| crystal | symmetry | case | method | remark | result |
|---|---|---|---|---|---|
| amorphous Ga-Zn oxide (Ga:Zn = 1:5) | - | O atom (bonded to 5 Zn; 3.33 Å from the defect) at interstitial H (charge +1; as a hydroxyl; nearest metals Zn at 2.4 Å, Zn at 2.5 Å, Zn at 2.5 Å, Zn at 2.6 Å and Zn at 2.6 Å) | LAK on r²SCAN geometries | such values missed their lab check; a learned potential made the glass | quadrupole coupling C_Q of ¹⁷O 3.35 MHz |
| the aqueous cleavage of the Si-B bond of SiF3-BH3⁻ (a cluster model of boron-doped silicon) by water | - | 3 further explicit waters, in pure water, associative path | ωB97M-V/SMD//B3LYP-D4 | this method missed its lab check; the change with temperature is unreliable | Gibbs energy barrier at 80 °C (largest rise from the reactants or any minimum reached first) 150.6 kJ/mol; log10 of the Eyring rate per bond in s⁻¹ (80 °C, in pure water) -9.4; Gibbs energy barrier at 160 °C (largest rise from the reactants or any minimum reached first) 164.5 kJ/mol; log10 of the Eyring rate per bond in s⁻¹ (160 °C, in pure water) -6.9 |
| O-site N with added H close to the a-HfO2/a-In3GaZn2O8 interface | - | in the amorphous In3GaZn2O8, 0.5 Å away from interface 1 | HSE06 | one site in one model; the passivant doesn't stay bonded at the defect; not checked against measurements | binding energy (positive if bound) relative to a free H atom (charge +1 before and after) 3.76 eV |
| beta-Ga2O3 | C2/m | Li on Ga's site next to a vacancy of O, on the Ga site with 6 O neighbours at a mean 2.00 Å and the O site with 3 Ga neighbours at a mean 1.87 Å, net spin 1 μB at charge -1 and 0 μB at charge -2, in a metastable form at charge -1 | DD-r²SCAN | one charge is never the lowest (negative U); such values missed their lab check | relaxation energy (charge -1, from the geometry of charge -2) 1.38 eV; Huang Rhys factor (charge -1, from the geometry of charge -2) 45; effective phonon energy (charge -1, along the -1/-2 configuration coordinate) 27 meV; relaxation energy (charge -2, from the geometry of charge -1) 1.54 eV; Huang Rhys factor (charge -2, from the geometry of charge -1) 41; effective phonon energy (charge -2, along the -1/-2 configuration coordinate) 33 meV |
| Si(100)-(2×1), with one Cl on each dimer atom | - | etch step Cl(g) → Cl (on its neighbour Si), with none of the surface's bonds parted (the first reaction of Cl• near the Si-Si back bond of (*Si)2(*SiCl)SiCl; doped with As; As in place of a subsurface Si, two bonds from the site), 1.18 nm² cell | HSE06-D3(BJ)//r²SCAN+rVV10 | not checked against measurements; without the halogen atom's spin-orbit coupling | adsorption energy before reaction (negative if bound) -0.56 eV |
| hafnium dioxide (HfO2) | #29 | Hf-site W, charge -2, spin 1, about C1 symmetry, nucleus: O with 3 Hf at 2.02 to 2.76 Å and 1 W at 2.09 Å, 2.09 Å from the atom with the most spin | PBEsol on HSE06 geometries | this charge is never the stable one; the electron may be partly the host's own | isotropic ¹⁷O hyperfine coupling a 1.70 MHz; axial ¹⁷O hyperfine coupling b (A∥ = a + 2b) 2.36 MHz; quadrupole coupling eQVzz/h of ¹⁷O -2.55 MHz; net spin on the atom (in its Voronoi cell) 0.077 electrons |
| the reaction SiCl2* → SiCl* + Cl* on Si-terminated Mo5Si3(110) | - | - | r²SCAN+rVV10//rev-vdW-DF2 | not checked against measurements | reaction energy (each species adsorbed separately) -0.36 eV |
| free-standing 1T-SnS2 monolayer with one Sn atom replaced by vanadium | - | - | HSE06 | the defect holds the carrier little better than the perfect sheet does; such values missed their lab check | transition level above valence band (+2/+1) -0.11 eV; transition level below conduction band (+2/+1) 2.63 eV; transition level relative to the vacuum level (+2/+1) -7.55 eV |